amorphous iron-cobalt-zirconium alloy (52 at.% Fe, 28 at.% Co and 20 at.% Zr) was studied in r²SCAN (remark: a learned potential made the glass; some cells are partly ordered), where its harmonic heat capacity (100 K) equals 0.232 J/(g K), its harmonic heat capacity (150 K) equals 0.302 J/(g K), its harmonic heat capacity (200 K) equals 0.336 J/(g K), its harmonic heat capacity (250 K) equals 0.354 J/(g K), its harmonic heat capacity (300 K) equals 0.365 J/(g K) and its harmonic heat capacity (400 K) equals 0.376 J/(g K). Within r2SCAN+rVV10, a-Si-La-Nb-Bi-O (cation ratio Si:La:Nb:Bi = 43:24:19:14) (remark: a learned potential made the glass) is found to have a harmonic heat capacity (100 K) of 0.186 J/(g K), a harmonic heat capacity (150 K) of 0.266 J/(g K), a harmonic heat capacity (200 K) of 0.328 J/(g K), a harmonic heat capacity (250 K) of 0.377 J/(g K), a harmonic heat capacity (300 K) of 0.415 J/(g K) and a harmonic heat capacity (400 K) of 0.468 J/(g K). amorphous Sb54Ge13Te33 was studied in r2SCAN+rVV10 (remark: a learned potential made the glass), where its harmonic heat capacity (100 K) equals 0.174 J/(g K), its harmonic heat capacity (150 K) equals 0.193 J/(g K), its harmonic heat capacity (200 K) equals 0.201 J/(g K), its harmonic heat capacity (250 K) equals 0.205 J/(g K), its harmonic heat capacity (300 K) equals 0.207 J/(g K) and its harmonic heat capacity (400 K) equals 0.210 J/(g K). Within r2SCAN+rVV10, amorphous Si-doped Al2O3 (18 cation % Si) (remark: a learned potential made the glass) is found to have a harmonic heat capacity (100 K) of 0.223 J/(g K), a harmonic heat capacity (150 K) of 0.393 J/(g K), a harmonic heat capacity (200 K) of 0.545 J/(g K), a harmonic heat capacity (250 K) of 0.672 J/(g K), a harmonic heat capacity (300 K) of 0.774 J/(g K) and a harmonic heat capacity (400 K) of 0.917 J/(g K).